{"formula": "Si: silicon with 1 As and 1 Sb added, and 3 Si removed, in charge state −1, structure 6b2731", "xc": "PBEsol", "total energy change from the initial state [eV]": -0.83}